Computed values

* Zr$_{4}$RhCo$_{3}$ (P4/mmm): MACE-MPA-0 (machine-learned potential) bulk modulus 132 GPa
* InGa$_{4}$Al$_{2}$N$_{7}$ (R3m): DFT (PBEsol) hole mass (harmonic mean over directions) 0.574 m_e
* RuNi$_{3}$Ti$_{3}$Al (R3m): SevenNet-0 (machine-learned potential) (remark: without LO-TO splitting) highest zone-center phonon frequency 313 cm-1
* In$_{6}$Se$_{3}$S$_{2}$ (R$\bar{3}$m): PET-OMat-S (machine-learned potential) bulk modulus 35 GPa